Simulation summary

1. non-crystalline Si₄₂.₈₆N₅₇.₁₄, substitutional S impurity at the Si site (S_Si): DFT-HSE06 (remark: this method failed its lab check in oxides; a learned potential made the glass) standard deviation over sites of the +2/+1 transition level above the valence band edge 0.44 eV, standard deviation over sites of the +1/0 transition level above the valence band edge 0.41 eV, standard deviation over sites of the 0/-1 transition level above the valence band edge 0.18 eV, standard deviation over sites of the +2/0 transition level above the valence band edge 0.38 eV
2. non-crystalline Ga₄₀O₆₀, substitutional Mo impurity at the Ga site (Mo_Ga): DFT-HSE06 (remark: this method failed its lab check; a learned potential made the glass; often metastable) standard deviation over sites of the 0/-1 transition level above the valence band edge 0.26 eV